Simulation summary

We ran HSE on a vacancy of Zr next to interstitial H in monoclinic ZrO2 (P21/c) (in its lowest form at each charge) (remark: not checked against measurements) and found that its lowest principal value of the elastic dipole (positive if it expands the crystal) (charge -3, Fermi level at the valence band top) is -0.4 eV, its middle principal value of the elastic dipole (positive if it expands the crystal) (charge -3, Fermi level at the valence band top) is 4.2 eV and its highest principal value of the elastic dipole (positive if it expands the crystal) (charge -3, Fermi level at the valence band top) is 15.6 eV. We ran HSE on a missing O atom adjacent to a substitutional Sn impurity at the Ga site in InGaZnO4 (P2/m, monoclinic) (with its cations ordered, in its lowest form at each charge) (remark: the pair may not be bound; not checked against measurements) and found that its lowest principal value of the elastic dipole (positive if it expands the crystal) (charge +3, Fermi level at the valence band top) is 10.0 eV, its middle principal value of the elastic dipole (positive if it expands the crystal) (charge +3, Fermi level at the valence band top) is 17.5 eV and its highest principal value of the elastic dipole (positive if it expands the crystal) (charge +3, Fermi level at the valence band top) is 32.3 eV.